DFT results

With RPBE//r2SCAN+rVV10, we obtain for the reaction SiH3Cl(g) → SiH3* + Cl* (dissociative adsorption) at two bonded surface atoms (bare Si and bare Si) on Si(110) surface with its remaining dangling bonds terminated by H (1.25 nm² supercell) (remark: not checked against measurements) an E<sub>ads</sub> of the unreacted molecule (negative = bound) of 0.21 eV and a reaction energy with the separated reactants as the zero of energy, to the product of -1.52 eV.
With RPBE//r2SCAN+rVV10, we obtain for the reaction O-SiH3* + H2O → O-SiH2(OH)* + H2 (co-reactant's ligand exchange; following O-H* + SiH3(NiPr2) → O-SiH3* + HNiPr2; the grafted Si is bonded to one O of the surface) on amorphous SiO<sub>2</sub> with 4.1 OH groups per square nanometer (1.45 nm² supercell) (remark: not checked against measurements; one patch of a glass that a learned potential made) an E<sub>ads</sub> of the unreacted molecule (negative = bound) of -0.33 eV, an energy of the separated products relative to the separated reactants of -1.02 eV, a reaction energy ΔE, separated reactants → adsorbed products (before desorption) of -1.01 eV and an energy cost of desorbing the gaseous product from the surface of -0.01 eV.